Formula & System & Theory & Remark & Result \\
\hline
Si(100)-(2×1), with one H on each dimer atom & reaction Si-H* + MoO2Cl2 → Si-MoO2Cl* + HCl at a full inhibitor layer of butylphosphonic acid (bound by BuPO3H2 + H* → PC4H10O3* + H2; 5.1 per nm²), less one molecule per cell,, 1.18 nm² cell & HSE06-D3(BJ)//r2SCAN+rVV10 & not checked against measurements; the separated products may be too high & reaction energy (from the separated reactants to the separated products) 0.85 eV \\
reaction CCHCH$_2$CCCH$_2$CH$_2$CHO* + O* → CCHCH$_2$CCCH$_2$CH$_2$CO* + OH* on the Ir(211) surface & - & r2SCAN+rVV10//rev-vdW-DF2 & not checked against measurements & reaction energy (each species adsorbed separately) -0.31 eV \\
reaction Ta((CH3)3CN)(NH)* → Ta((CH3)3CNH)N* on N-terminated ε-TaN(10-11) & - & rev-vdW-DF2 & this method puts whole depositions too far uphill & reaction energy (each species adsorbed separately) 0.03 eV \\
SiH$_2$Br(ads) → SiHBr(ads) + H(ads) on Si-terminated C54-phase TiSi$_2$(111) & - & optB88-vdW//rev-vdW-DF2 & not checked against measurements & reaction energy (each species adsorbed separately) -0.17 eV \\
otherwise clean Si(001)-2×1, with one Ge atom in the nearest like top site that isn't bonded to the site & reaction BH2* → BH* + H* (decomposition of an adsorbed fragment; the group's H moves to a surface Si atom that is three or more bonds from its site, and its B atom bonds to a surface Si atom that is two bonds from its site) at the two atoms of one dimer (Si-BH2 and Si-H), 2.36 nm² cell & HSE06-D3(BJ)//r2SCAN+rVV10 & not checked against measurements; a bare dimer is flat rather than buckled in some state; the surface rearranged as it relaxed & reaction energy -0.45 eV; reaction energy (to the product, at the best site found) -0.69 eV \\
reaction SiCH3* + H* → CH4* + Si* on Si-terminated tetragonal MoSi2(112) precovered with 14.5 O per nm² & supercell area of 1.24 nm² & r2SCAN+rVV10//rev-vdW-DF2 & not checked against measurements; the surface itself rearranges; the layer rearranges into a higher form than its reference, and a lower one may exist; the layer has a lower arrangement that the search missed; may include a further rebuilding of the surface; the products may have a lower form, or attract & reaction energy (each species adsorbed separately) 1.40 eV \\
the reaction CN* → C* + N* on Ru(0001) & - & RPBE//rev-vdW-DF2 & not checked against measurements & reaction energy (each species adsorbed separately) -0.79 eV \\
clean (111) surface of copper & reaction MeSH → CH3S* + H* (by C-H scission; MeSH = methanethiol), surface cell area 0.88 nm² & RPBE//r2SCAN+rVV10 & not checked against measurements & reaction energy (from the separated reactants to the adsorbed products) 1.04 eV \\
the reaction SiHOH* → OH* + SiH* on Mo(111) & - & rev-vdW-DF2 & not checked against measurements & reaction energy (each species adsorbed separately) -0.26 eV \\
amorphous SiO$_2$ with 4.1 OH/nm² & reaction O-H* + Ru(EtCp)(dmpd) → O-Ru(dmpd)* + EtCpH (Ru(EtCp)(dmpd) = (2,4-dimethylpentadienyl)(ethylcyclopentadienyl)ruthenium), surface cell area 1.45 nm² & rev-vdW-DF2//r2SCAN+rVV10 & not checked against measurements; one patch of a glass that a learned potential made; the slab has a lower form & reaction energy (from the separated reactants to the adsorbed products) -0.31 eV; reaction energy (from the separated reactants to the separated products) 1.20 eV; desorption energy of the gaseous product 1.51 eV \\
clean (110) surface of tungsten & reaction SiH(NMe2)3 → SiH(NMe2)2* + NMe2* (SiH(NMe2)3 = tris(dimethylamino)silane) at a full inhibitor layer of butanethiol (bound by BuSH → C4H9* + S* + ½ H2; 2.7 per nm²), surface cell area 1.48 nm² & optB88-vdW//r2SCAN+rVV10 & not checked against measurements; the inhibitors move aside, over an unknown barrier & reaction energy (from the separated reactants to the adsorbed products) 0.32 eV \\
bond scission of adsorbed Ta(CH$_3$)$_3$Cl$_2$ that gives Ta(CH$_3$)$_2$Cl$_2$* and CH$_3$* on the Al-terminated (110) surface of Al$_3$Ta & - & optB88-vdW//rev-vdW-DF2 & this method puts whole depositions too far uphill; an adsorbed state has a lower form, perhaps behind a barrier & reaction energy (each species adsorbed separately) -1.75 eV \\
clean TiN(100) & reaction MoCl5 → MoCl4* + Cl* at a full inhibitor layer of pyridine (bound by pyridine → C5H4N* + ½ H2; 4.5 per nm²), surface cell area 1.78 nm² & r2SCAN+rVV10 & not checked against measurements & reaction energy (from the separated reactants to the adsorbed products) -3.00 eV \\
Langmuir–Hinshelwood step acac(a) + NH$_3$(a) → Hacac(a) + NH$_2$(a) over Co(0001) & Hacac: acetylacetone (enol), acac: acetylacetonate & optB88-vdW//rev-vdW-DF2 & not checked against measurements & reaction energy (each species adsorbed separately) 0.64 eV \\
the reaction N2H4* → 2 NH2* on Rh(111) precovered with 3.0 CH2CHCH2 per nm² & 1.01 nm² cell & r2SCAN+rVV10//rev-vdW-DF2 & not checked against measurements; the slab's lower magnetic state isn't used & reaction energy (each species adsorbed separately) -1.59 eV \\
a-Si$_3$N$_4$ with 4.3 NH$_2$/nm² and 4.3 NH/nm² & reaction N-H* + MoCp2H2 → N-MoH2(C5H5)* + CpH (MoCp2H2 = bis(cyclopentadienyl)dihydridomolybdenum) at a full inhibitor layer of acetylacetone (enol) (bound by Hacac + NH2* → C5H7O2* + NH3; 3.4 per nm²), less one molecule per cell,, surface cell area 1.16 nm² & r2SCAN+rVV10 & not checked against measurements; its edge-sharing tetrahedra may be unusually reactive; one patch of a glass that a learned potential made; the slab has a lower form & reaction energy (from the separated reactants to the adsorbed products) 2.46 eV; reaction energy (from the separated reactants to the separated products) 2.03 eV \\
elementary step CH$_3$CH$_2$CH$_2$C* + * → CH$_3$CH$_2$CHC* + H* on θ-CuAl$_2$(001) with Al termination & - & optB88-vdW//rev-vdW-DF2 & not checked against measurements & reaction energy (each species adsorbed separately) 0.60 eV \\
amorphous HfO$_2$ network & reaction Hf-O + H2O → Hf-OH + H-O of one molecule with one Hf-O bond, minimum from a search over such bonds & r2SCAN+rVV10 & this method missed its lab check on reaction energies; a learned potential made the glass; the search is unsure in glasses with a metal; the attacked bond doesn't fully break & reaction energy (from the free gas and the empty glass, negative if favourable) -1.42 eV \\
reaction cyclo[CH2CH2CH2CHCH2CH2CHCH]* → cod* + H* on Si-terminated IrSi(011) (axes b < a < c) & cod: 1,5-cyclooctadiene & RPBE//rev-vdW-DF2 & not checked against measurements & reaction energy (each species adsorbed separately) 0.63 eV \\
surface reaction Al(CH$_3$CH(CH$_3$)O)I(ads) → AlI(ads) + CH$_3$CH(CH$_3$)O(ads) on Al-terminated γ-TiAl(110) & - & optB88-vdW//rev-vdW-DF2 & this method puts whole depositions too far uphill & reaction energy (each species adsorbed separately) 0.38 eV \\
cleavage of fluorine from surface-bound Al(C$_2$H$_5$)F$_2$, with Al(C$_2$H$_5$)F and F both staying adsorbed, on Al$_3$Ti(110) terminated by aluminum & - & optB88-vdW//rev-vdW-DF2 & this method puts whole depositions too far uphill & reaction energy (each species adsorbed separately) 0.49 eV \\
the reaction CH2OH* → CHOH* + H* on Sc/Si-terminated ScSi(010) (axes c < a < b) & - & RPBE//rev-vdW-DF2 & not checked against measurements & reaction energy (each species adsorbed separately) 0.82 eV \\
bridged organosilica glass (SiCOH) with 25% CH$_2$ and 75% O bridges (simulated as Si$_{32}$C$_{16}$O$_{48}$H$_{32}$) & reaction Si-O + NH3 → Si-NH2 + H-O of one molecule with one Si-O bond, site selected as typical, Si–O distance 1.62 Å, first shell of 4 O for the attacked Si and 2 Si for the leaving O, Si–O–Si = 144° & r2SCAN+rVV10 & this method missed its lab check on reaction energies; the glass is a bond-switching model & reaction energy (from the free gas and the empty glass, negative if favourable) 1.12 eV \\
amorphous Hf$_2$Si$_2$O$_5$N$_2$ network & reaction Si-O + HF → Si-F + H-O of one molecule with one Si-O bond, mean value for 3 representative bonds & r2SCAN on r2SCAN+rVV10 geometries & the same calculation in r2SCAN+rVV10 missed its lab check on reaction energies; a learned potential made the glass; the search is unsure in glasses with a metal; many such bonds gave no path; at some sites the attacked bond doesn't fully break & reaction energy (from the free gas and the empty glass, negative if favourable) -0.03 eV \\